Simulation summary

* AlN, substitutional Sr on the Al site (Sr_Al), charge +2, spin 3/2, about Cs symmetry, nucleus: Al with 4 N at 1.85 to 1.92 Å, 1.92 Å from the atom with the most spin, mean of 2 alike: HSE06 (remark: the ground state is unsure) quadrupole coupling eQVzz/h of ²⁷Al 7.32 MHz, field-gradient asymmetry η 0.49, net spin on the atom (in its Voronoi cell) -0.005 electrons, net s spin on the atom (in its PAW sphere) -0.003 electrons, net p spin on the atom (in its PAW sphere) -0.006 electrons, net d spin on the atom (in its PAW sphere) 0.003 electrons